Simulation summary

| Crystal | Case | Functional | Remark | Binding energy of occupied level 7 (counted from the highest, with levels of like energy grouped) [eV] | Binding energy of occupied level 8 (counted from the highest, with levels of like energy grouped) [eV] | Binding energy of occupied level 9 (counted from the highest, with levels of like energy grouped) [eV] | Binding energy of occupied level 10 (counted from the highest, with levels of like energy grouped) [eV] | Binding energy of occupied level 11 (counted from the highest, with levels of like energy grouped) [eV] | Binding energy of occupied level 12 (counted from the highest, with levels of like energy grouped) [eV] |
|---|---|---|---|---|---|---|---|---|---|
| gaseous CoF(CO)3 | name: tricarbonylfluorocobalt | G0W0@ωB97X-D3(BJ)//ωB97X-D3(BJ) | not checked against measurements; a ground state's spin is unsure | 13.1 | 13.5 | 15.5 | 15.9 | 17.1 | 17.4 |